First-principles data

formula	case	method	remark	shortest molybdenum–silicon distance, from the molecule to the surface [Å]	shortest carbon–titanium distance, from the molecule to the surface [Å]	shortest oxygen–titanium distance, from the molecule to the surface [Å]	maximum relative elongation of the molecule's Mo–C bonds on adsorption [%]	Q_Bader(adsorbate) [e]
bare C54-TiSi2(001)	tricarbonyl(cycloheptatriene)molybdenum adsorbed, 1.57 nm² cell	r2SCAN+rVV10	a lower, reacted state exists; includes a rearrangement of the surface; the adsorbed molecule has a nearly broken bond; the slab has a lower form	2.52	2.24	2.24	79	-1.49